Computed values

crystal, symmetry, system, functional, remark, result
LuBi2O4Cl, "P4/mmm, tetragonal", -, r²SCAN, -, shear modulus of elasticity 43 GPa; modulus of elasticity 110 GPa
brannerite-type magnesium metavanadate(111) surface, -, -, r2SCAN+rVV10, -, surface energy per unit area 0.95 J/m²
Ca2ScGaO5(010) surface, "Ima2, orthorhombic", -, r²SCAN, may be polar, surface energy per unit area 2.35 J/m²
Fe3Ni2, P4/mmm, (100) surface, r²SCAN, -, surface energy per unit area 2.56 J/m²
MgHfBr6, "P-31c, trigonal", -, "the RPA on parting layers (on PBEsol's orbitals, with r2SCAN+rVV10's spacing and relaxation)", -, exfoliation energy per unit area at the RPA level 9.9 meV/Å²
Mg3Ni3MnO8, "R-3m, rhombohedral", -, r2SCAN+U, -, calculated bandgap energy 2.33 eV
Ba2In, Pnma, (001) surface, r²SCAN, -, E_vac − EF 2.21 eV
Li2Cd2O3, C2/m, (201) surface, r²SCAN, -, ionisation energy 4.23 eV
thortveitite-type indium pyrosilicate, -, H interstitial, "r2SCAN, against HSE06's band edges", -, "depth of the donor charge transition level from the CBM 0.34 eV; deepest defect transition level, from the nearer of the VBM and CBM 0.34 eV; formation energy of interstitial H⁺ with the Fermi level at the valence band maximum (H2 gas reference) -2.17 eV"
orthorhombic perovskite SrNbO3(010) surface, -, -, the study of adsorption in BEEF-vdW (on RPBE's structures), -, Bayesian error estimate for the CO adsorption energy (BEEF-vdW) 0.12 eV
La2MgO4, Cmce, -, HSE06, -, E_form -3.26 eV atom⁻¹
Ti7W(CO3)16, "P-1, triclinic", -, r²SCAN, -, mass density 2.93 g/cm³; energy relative to the most stable decomposition products 73 meV per atom; E_coh per atom 6.06 eV atom⁻¹
BaZnSnS4, "Fdd2, orthorhombic", -, r2SCAN+rVV10, -, magnetization M 0.00 μB per atom
Ag2GaAlTe4, "I-4, tetragonal", -, r2SCAN+rVV10, -, incompressibility 50 GPa
Cu7Au5, C2/m, (001) surface, r²SCAN, -, surface energy per unit area 1.25 J/m²
In5Bi3, "I4/mcm, tetragonal", -, r2SCAN+rVV10, -, incompressibility 48 GPa
CsZnF4, P4/mmm, -, r²SCAN, -, shear modulus of elasticity 26 GPa; modulus of elasticity 66 GPa
chalcopyrite zinc silicon diarsenide, -, -, HSE06, -, valence band complexity factor Nv*K* from HSE06 0.9; hole mass mh along the lowest-mass direction with the HSE06 hybrid functional 0.27 m_0; largest principal hole effective mass (HSE06) 0.42 m_0; smallest HSE06 direct gap between the top two valence bands near the band edge 0.05 eV; assured Nv*K* for holes (HSE06) 0.9; assured hole density-of-states effective mass (HSE06) 0.33 m_0
Ca7CoZr12O32, Cm, -, r²SCAN, -, mass density 4.40 g/cm³; energy relative to the most stable decomposition products 93 meV per atom; E_coh per atom 6.89 eV atom⁻¹
ScHf4N5, "Immm, orthorhombic", -, RPBE, -, energy of oxygen adsorption with the revised Perdew–Burke–Ernzerhof (RPBE) functional -1.191 eV
Y2BC2, "I4/mmm, tetragonal", -, r2SCAN+rVV10, -, shear modulus of elasticity 42 GPa; modulus of elasticity 114 GPa
La2HfO5, Pnma, -, "the study of doping limits (r2SCAN, against HSE06's band edges)", -, depth of the n-type pinning level below the bottom of the conduction band 0.43 eV; p-type doping limit relative to the valence band maximum 1.19 eV
ScRhSb(111) surface, "F-43m, cubic", -, r²SCAN, -, surface energy per unit area 1.27 J/m²
Bi2CoTcO6, C2/c, -, r2SCAN+U, -, E_form -1.46 eV atom⁻¹